Simulation summary

- indium gallium oxide (amorphous, 1 In per 5 Ga), O atom (bonded to 3 Ga; 3.33 Å from the defect) at interstitial H (charge +1; as a hydroxyl; nearest metals Ga at 2.5 Å, Ga at 2.6 Å, In at 2.8 Å, Ga at 2.8 Å and In at 2.9 Å): r²SCAN (remark: such values missed their lab check; a learned potential made the glass) ¹⁷O quadrupolar coupling constant C_Q 5.63 MHz, quadrupolar asymmetry parameter η_Q 0.74